{"compound": "a-SiOCN containing 11 at.% H (Si₄₀O₄₀N₁₈C₁₀H₁₄ cell)", "system": "one He atom, most favorable site in one cell, center to nearest glass atom 2.85 Å before insertion, shortest contact after insertion 2.84 Å for He–H", "method": "r²SCAN+rVV10", "remark": "not checked against measurements; the glass is a bond-switching model", "solution energy (relative to the free gas, negative if bound) [eV]": -0.04, "zero-point energy correction to the solution energy [eV]": 0.01}
{"compound": "the gas-phase dissociative electron attachment e⁻ + Pt(OAc)2 → Pt(OAc)⁻ (rearranged) + OAc", "method": "ωB97M-V//ωB97X-D3(BJ)", "remark": "not checked against measurements", "thermodynamic energy threshold E_thr at 0 K [eV]": 2.82}
{"compound": "bare (110)-oriented molybdenum surface", "system": "C atom (in C3H9Si; bonded to 3 H and Si, and to Mo of the surface; one of 2 alike) of the adsorbed product of the step SiMe3(NMe2) → SiMe3* + NMe2*, θ = 0.89 nm⁻²", "method": "RPBE ΔSCF on r²SCAN+rVV10 geometries", "remark": "not checked against measurements; the product may have lower forms", "C 1s core-electron binding energy shift (ΔCEBE) from C with 3 H and one Si as bonded neighbours in an isolated DMATMS molecule, adsorbate-free work function added [eV]": -1.20}
{"compound": "wurtzite GaN with B on 16.7% of the cation sites", "system": "(0001) film at +1% biaxial strain, one quasi-random Ga40B8N48 cell, lowest unconstrained path found for polarization reversal in 48 formula units", "method": "HSE06 on r²SCAN+rVV10 geometries", "remark": "not checked against measurements", "ferroelectric switching barrier [meV per formula unit]": 94.3}